Computed values

RPA@r2SCAN run on Ga₄PN₃ [Pm-3m] (remark: doubtful: the cell and its end members may not have kept one structure) finished: energy of mixing from GaN and GaP in the Fm-3m structure = 413.1 meV/atom